First-principles data

Crystal  Case  Functional  Remark  Result
unsaturated bond on Si coordinated by two Si atoms and one O atom close to where the HfO2/SiO2 film meets the Si(001) surface (model 2)  0.5 Å into the Si from interface 4, the lower (001) face of Si against SiO2, total charge 0, reaction: Si-H → H in one of that atom's back bonds  HSE06  one path at one site in one model; this method missed its lab check  forward barrier 2.04 eV; reverse barrier 0.11 eV; reaction energy (final less initial state) 1.93 eV
an O vacancy near the interface of nitrided SiO2 on the polar faces of 4H-SiC  0.6 Å into the amorphous SiO2 from interface 2, the C face, (000-1), of 4H-SiC against nitrided SiO2, total charge 0, reaction: Si-C + H2O → Si-OH + H-C  r²SCAN  one path at one site in one model; an end point may not be fully relaxed; may include a change elsewhere in the stack; the path dips below its start; not checked against measurements  forward barrier 0.74 eV; reaction energy (final less initial state) -1.25 eV